## a-SiO2 surface at a coverage of 4.1 F nm⁻², etch step (*O)2SiF2 + CHF3(g) → (*O)SiF3 + *OCHF2 (CHF3 breaking the Si-O back bond), at the Si that starts bonded to F at 1.56, F at 1.58, O at 1.60 and O at 1.61 Å, whose 1.61 Å bond breaks, 1.45 nm² cell
transition-state theory on rev-vdW-DF2//r2SCAN+rVV10 results
remark: r2SCAN+rVV10 missed its lab check on barriers; one patch of a glass that a learned potential made; one site of one small amorphous model; the surface is metastable, as it has a lower form
log10 of the rate of crossing the barrier in s⁻¹ (from the gas at 1 Torr, per free site, 25 °C): -35.6
log10 of the rate of crossing the barrier in s⁻¹ (from the gas at 1 Torr, per free site, 250 °C): -19.7
log10 of the rate of crossing the barrier in s⁻¹ (from the gas at 1 Torr, per free site, 600 °C): -11.0
log10 of the rate constant of crossing the barrier in s⁻¹ (from the adsorbed state, 25 °C): -29.5
log10 of the rate constant of crossing the barrier in s⁻¹ (from the adsorbed state, 250 °C): -11.9
log10 of the rate constant of crossing the barrier in s⁻¹ (from the adsorbed state, 600 °C): -2.5

## Si(111) covered by 1 ML H (one per top Si atom), etch step (*Si)GeH3 + HCl(g) → *SiH + GeH3Cl(g) (HCl breaking the last Ge-Si back bond), 1.15 nm² cell
transition-state theory on r2SCAN+rVV10 results
remark: this method missed its lab check on barriers
log10 of the rate of crossing the barrier in s⁻¹ (from the gas at 1 Torr, per free site, 25 °C): -22.2
log10 of the rate of crossing the barrier in s⁻¹ (from the gas at 1 Torr, per free site, 250 °C): -11.6
log10 of the rate of crossing the barrier in s⁻¹ (from the gas at 1 Torr, per free site, 600 °C): -5.9
log10 of the rate constant of crossing the barrier in s⁻¹ (from the adsorbed state, 25 °C): -15.2

## Si0.5Ge0.5(100)(2×1)-H with all dimer atoms singly H-terminated, reaction Si-H* + MoO2Cl2 → Si-MoO2Cl* + HCl (ligand exchange on a hydrogen-ended surface), 1.22 nm² cell
transition-state theory on RPBE//r2SCAN+rVV10 results
remark: not checked against measurements; one random arrangement of the alloy
log10 of the rate of crossing the barrier in s⁻¹ (from the gas at 1 Torr, per free site, 100 °C): -24.0
log10 of the rate of crossing the barrier in s⁻¹ (from the gas at 1 Torr, per free site, 200 °C): -18.7
log10 of the rate of crossing the barrier in s⁻¹ (from the gas at 1 Torr, per free site, 300 °C): -15.2
log10 of the rate of crossing the barrier in s⁻¹ (from the gas at 1 Torr, per free site, 400 °C): -12.7

## F-covered amorphous HfO2 (6.7 F atoms/nm²), ligand transfer F* + Zn(CH3)2 → CH3* + ZnF(CH3), which hands CH3 to a top Hf atom (originally bonded to 5 F and 1 O), 1.19 nm² cell
transition-state theory on rev-vdW-DF2//r2SCAN+rVV10 results
remark: r2SCAN+rVV10 missed its lab check on barriers; a higher saddle may lie on the way; a lower path may exist; one patch of a glass that a learned potential made; the barrier may be largely the molecule's release from another site; the products lie above the transition state; the surface is metastable, as it has a lower form
log10 of the rate of crossing the barrier in s⁻¹ (from the gas at 1 Torr, per free site, 150 °C): -6.2
log10 of the rate of crossing the barrier in s⁻¹ (from the gas at 1 Torr, per free site, 250 °C): -4.7
log10 of the rate of crossing the barrier in s⁻¹ (from the gas at 1 Torr, per free site, 350 °C): -3.7
log10 of the rate constant of crossing the barrier in s⁻¹ (from the adsorbed state, 150 °C): -1.0
log10 of the rate constant of crossing the barrier in s⁻¹ (from the adsorbed state, 250 °C): 1.8
log10 of the rate constant of crossing the barrier in s⁻¹ (from the adsorbed state, 350 °C): 3.6

## W(110), with half a layer of O in threefold hollows (2×1), etch step HF(g) → F (on 1 W) + H (on 1 O) (HF splitting its H-F bond, starting over W and O), 1.13 nm² cell
transition-state theory on rev-vdW-DF2//r2SCAN+rVV10 results
remark: not checked against measurements
log10 of the rate of crossing the barrier in s⁻¹ (from the gas at 1 Torr, per free site, 600 °C): 4.5

## β-Si3N4 (0001) surface with NH2 and NH densities of 6.0 and 6.0 nm⁻², respectively, reaction N-SiH2(NHtBu)* + NH3 → N-SiH2(NH2)* + tBuNH2 (co-reactant's ligand exchange; following N-H* + SiH2(NHtBu)2 → N-SiH2(NHtBu)* + tBuNH2; the grafted Si is bonded to one NH of the surface), 1.50 nm² cell
transition-state theory on rev-vdW-DF2//r2SCAN+rVV10 results
remark: r2SCAN+rVV10 missed its lab check on barriers
log10 of the rate of crossing the barrier in s⁻¹ (from the gas at 1 Torr, per free site, 100 °C): -11.9
log10 of the rate of crossing the barrier in s⁻¹ (from the gas at 1 Torr, per free site, 200 °C): -9.1
log10 of the rate of crossing the barrier in s⁻¹ (from the gas at 1 Torr, per free site, 300 °C): -7.2
log10 of the rate of crossing the barrier in s⁻¹ (from the gas at 1 Torr, per free site, 400 °C): -5.8
log10 of the rate constant of crossing the barrier in s⁻¹ (from the adsorbed state, 100 °C): -6.1
log10 of the rate constant of crossing the barrier in s⁻¹ (from the adsorbed state, 200 °C): -2.4

## bare InP(001)(2×4) mixed-dimer surface, reaction SiH4(g) → SiH3* + H* (dissociative adsorption; SiH3 goes to the P atom and H to the In atom) at the two atoms of one dimer (bare In and bare P), 2.77 nm² cell
transition-state theory on ωB97M-V//r2SCAN+rVV10 results
remark: r2SCAN+rVV10 missed its lab check on barriers
log10 of the rate of crossing the barrier in s⁻¹ (from the gas at 1 Torr, per free site, 400 °C): -2.8
log10 of the rate of crossing the barrier in s⁻¹ (from the gas at 1 Torr, per free site, 550 °C): -1.7
log10 of the rate of crossing the barrier in s⁻¹ (from the gas at 1 Torr, per free site, 700 °C): -0.9
log10 of the rate constant of crossing the barrier in s⁻¹ (from the adsorbed state, 400 °C): 4.7

## α-AlF3(01-12) with one added AlF3 unit, ligand transfer F* + HBr → Br* + HF, which hands Br to the added Al atom (originally bonded to 5 F), 1.92 nm² cell
transition-state theory on ωB97M-V//r2SCAN+rVV10 results
remark: r2SCAN+rVV10 missed its lab check on barriers; the barrier may be largely the molecule's release from another site
log10 of the rate of crossing the barrier in s⁻¹ (from the gas at 1 Torr, per free site, 150 °C): -6.3
log10 of the rate of crossing the barrier in s⁻¹ (from the gas at 1 Torr, per free site, 250 °C): -4.6
log10 of the rate of crossing the barrier in s⁻¹ (from the gas at 1 Torr, per free site, 350 °C): -3.4
log10 of the rate constant of crossing the barrier in s⁻¹ (from the adsorbed state, 150 °C): -4.9
log10 of the rate constant of crossing the barrier in s⁻¹ (from the adsorbed state, 250 °C): -1.4
log10 of the rate constant of crossing the barrier in s⁻¹ (from the adsorbed state, 350 °C): 1.0

## biaxially strained (−3.0%) clean Ge(001)-(2×1), reaction SiH4(g) → SiH3* + H* (dissociative adsorption) at the two atoms of one dimer (bare Ge and bare Ge), 2.41 nm² cell
transition-state theory on HSE06-D3(BJ)//r2SCAN+rVV10 results
remark: r2SCAN+rVV10 missed its lab check on barriers
log10 of the rate of crossing the barrier in s⁻¹ (from the gas at 1 Torr, per free site, 300 °C): 0.6
log10 of the rate of crossing the barrier in s⁻¹ (from the gas at 1 Torr, per free site, 400 °C): 1.0
log10 of the rate of crossing the barrier in s⁻¹ (from the gas at 1 Torr, per free site, 500 °C): 1.3
log10 of the rate constant of crossing the barrier in s⁻¹ (from the adsorbed state, 300 °C): 6.2
log10 of the rate constant of crossing the barrier in s⁻¹ (from the adsorbed state, 400 °C): 7.1
log10 of the rate constant of crossing the barrier in s⁻¹ (from the adsorbed state, 500 °C): 7.7

## H-covered (0001) face of 4H-SiC, reaction SiHCl(g) + H* → SiH2Cl* (insertion in a surface bond) at a surface Si atom, 0.98 nm² cell
transition-state theory on r2SCAN+rVV10 results
remark: not checked against measurements
log10 of the rate of crossing the barrier in s⁻¹ (from the gas at 1 Torr, per free site, 1100 °C): 2.4
log10 of the rate of crossing the barrier in s⁻¹ (from the gas at 1 Torr, per free site, 1350 °C): 2.4
log10 of the rate of crossing the barrier in s⁻¹ (from the gas at 1 Torr, per free site, 1600 °C): 2.4
log10 of the rate constant of crossing the barrier in s⁻¹ (from the adsorbed state, 1100 °C): 11.2
log10 of the rate constant of crossing the barrier in s⁻¹ (from the adsorbed state, 1350 °C): 11.3

## hydrogen-covered AlN(0001), reaction GeH4(g) + H* → GeH3* + H2(g) (exchange with a surface group; the molecule's H atom bonds to the surface group's H atom, and the rest of the molecule stays on the surface) at a surface Al atom, H on three top atoms in four, 1.00 nm² cell
transition-state theory on r2SCAN+rVV10 results
remark: not checked against measurements
log10 of the rate of crossing the barrier in s⁻¹ (from the gas at 1 Torr, per free site, 1100 °C): 3.1
log10 of the rate of crossing the barrier in s⁻¹ (from the gas at 1 Torr, per free site, 1350 °C): 3.2
log10 of the rate of crossing the barrier in s⁻¹ (from the gas at 1 Torr, per free site, 1600 °C): 3.3
log10 of the rate constant of crossing the barrier in s⁻¹ (from the adsorbed state, 1100 °C): 8.7
log10 of the rate constant of crossing the barrier in s⁻¹ (from the adsorbed state, 1350 °C): 9.2
log10 of the rate constant of crossing the barrier in s⁻¹ (from the adsorbed state, 1600 °C): 9.6